Q: What does PBEsol give for Ge-site As (site 2 of 6) in ordered Ge0.6Si0.4 (P1) (1 out of 18)?
A: The lattice constant a is 3.941 Å, the lattice constant b is 5.591 Å, the lattice constant c is 10.47 Å, the mean distance from the doped site to its 4 nearest neighbours is 2.472 Å and the change in volume per atom is 0.506 %.

Task: estimate the PBE result for ordered Ge0.2Si0.8 (Cm).
Answer: lattice constant a 12.96 Å, lattice constant b 3.911 Å and lattice constant c 9.573 Å

Task: estimate the PBEsol result for the neutral Mo vacancy (site 1 of 2) in molybdenum mononitride (P63/mmc) (supercell of 32 atoms).
Answer: mean outward shift of the defect site's first shell of neighbours 0.028 Å and largest shift of a host atom 0.165 Å

Q: What does PW91 give for Au3Li (Pm-3m) (remark: doubtful: it includes the strain energy of another functional's geometry)?
A: The formation energy is -0.35 eV/atom.

Task: estimate the r2SCAN+rVV10 result for a neutral In vacancy (site 2 of 3) in YSc2In3N6 (Cm) (24-atom cell).
Answer: largest spin moment on one atom 0.354 μB

Task: estimate the LDA result for 2H-stannic sulfide (P-3m1).
Answer: hole mass (harmonic mean over directions) 0.645 m_e

Q: What does vdW-DF give for an isolated sheet of Sn3MgO4 (Amm2) (2L) (remark: doubtful)?
A: The electron affinity is 2.53 eV.

Task: estimate the PBEsol result for a neutral Al-on-Ni antisite in Ni2Al5 (C2/m) (Ni-rich case, periodic cell with 28 atoms).
Answer: formation energy 2.13 eV

Q: What does HSE06 give for a (111)-oriented slab of calcium difluoride (t ≈ 9 Å, outermost F atoms replaced with Cl)?
A: The ionization energy is 9.56 eV.

Q: What does PBE+D3(BJ) give for a neutral Bi-on-Se antisite (site 6 of 6) in a sheet of Bi3SbSe6 (supercell of 20 atoms) (remark: doubtful)?
A: The work function is 5.11 eV.

Q: What does PBEsol give for LiYCu4 (F-43m)?
A: The density of states within about 0.4 eV of the Fermi level is 0.510 states/eV per atom.

Q: What does optB88-vdW give for MoSeTe (R3m)?
A: The calculated widest gap near the Fermi level is 0.711 eV and the calculated gap between filled and empty levels is 0.711 eV.

Task: estimate the SevenNet-0 (machine-learned potential) result for Al2InGa9N12 (Cm).
Answer: formation energy -0.62 eV/atom

Q: What does PBE give for the neutral Pd vacancy in PtPdSi2 (P21/m) (supercell of 32 atoms)?
A: The density of states within about 0.4 eV of the Fermi level is 0.263 states/eV per atom.

Task: estimate the PBEsol result for the (010) facet of Ba2LaTaO6 (C2/m) (thickness t = 6.1 Å).
Answer: electron affinity 1.63 eV

Q: What does revPBE give for N-site C in aluminium nitride (1 out of 18)?
A: The net spin moment of the cell is 0.999 μB and the largest spin moment on one atom is 0.280 μB.

Task: estimate the LDA result for Na2FeCoF6 (C2/m).
Answer: lattice constant a 10.04 Å, lattice constant b 2.886 Å and lattice constant c 7.286 Å

Q: What does PBE give for TiNbAl6 (C2/m)?
A: The shortest distance between two atoms is 2.705 Å.

Task: estimate the PBE0@PBE result for the (0001) facet of β-trisilicon tetranitride (thickness t = 5.9 Å).
Answer: electron affinity 3.05 eV
In the lab, Si3N4 (amorphous) shows an electron affinity of 2.1 eV.

Q: What does LDA give for the (010) facet of ordered In0.4Ga0.4Al0.2As (Cm) (thickness t = 6.1 Å)?
A: The mean distance to the nearest neighbour is 2.467 Å, the distance between the film's outermost nuclei is 4.744 Å and the shortest distance between two atoms is 2.414 Å.

Task: estimate the rev-vdW-DF2 result for a sheet of 2H-WTe2 (P63/mmc) (2 layers).
Answer: electron affinity 3.84 eV

Task: estimate the PBE+D3 result for the (010) facet of In2GaSb3 (Imm2) (thickness t = 13.5 Å).
Answer: ionization energy 4.40 eV

Q: What does revPBE give for a (111)-oriented slab of indium metal (t ≈ 9 Å, outermost In atoms replaced with W)?
A: The density of states within about 0.2 eV of the Fermi level is 1.326 states/eV per atom.

Q: What does PBE+D3(BJ) give for MgZnSiO4 (Imma)?
A: The mean electron effective mass is 0.34 m_e.

Task: estimate the PBE result for wurtzite GaN (P63mc).
Answer: lattice constant a 3.221 Å and lattice constant c 5.248 Å
Experiment gives it a = 3.19, c = 5.18 Å (hexagonal).

Q: What does PBE give for the (010) surface of Ga4AlAs4Sb (Cm) (6.1 Å film)?
A: The calculated smallest direct gap is 0.400 eV.

Task: estimate the PBE+D3(BJ) result for NaBi3 (P63/mmc).
Answer: density of states within about 0.2 eV of the Fermi level 0.470 states/eV per atom

Q: What does PBEsol give for the (110) facet of nickel(IV) oxide (I4/m) (thickness t = 13.3 Å)?
A: The work function is 7.46 eV.

Q: What does PBE give for the (11-20) facet of TiMoC (P3m1) (thickness t = 6.0 Å)?
A: The density of states within about 0.2 eV of the Fermi level is 0.900 states/eV per atom.

Task: estimate the PBE+D3(BJ) result for an isolated sheet of BiSbI6 (P312) (1L).
Answer: ionization energy 6.20 eV

Task: estimate the PBE result for the (11-20) facet of PbCdTe2 (R-3m) (thickness t = 6.7 Å) (remark: doubtful: the gap is so narrow that the bands may be crossed or inverted).
Answer: calculated smallest direct gap 0.213 eV

Q: What does SCAN give for ZnCdSn2O6 (Cm) (remark: doubtful)?
A: The hole mass (harmonic mean over directions) is 1.973 m_e.